Calculated properties

- Al$_{2}$NP (space group P3m1), (11$\bar{2}$0)-oriented surface, thickness t = 5.2 Å: HSE06 theoretical band gap 2.32 eV